First-principles data

bare Co(0001), surface Co atom (bonded to H and 9 Co; level with the adsorbate-free surface's top heavy atom; one of 3 alike) beside the adsorbed product of the step aniline → NHPh* + H* (aniline dissociates at a bond to H), coverage 1.19 per nm² / RPBE ΔSCF on r²SCAN+rVV10 geometries (remark: its lab check passed, but had no case like this; the product may have lower forms; about the mean of a spin-split line) / ΔBE(Co 2p3/2) vs. the substrate peak: -0.12 eV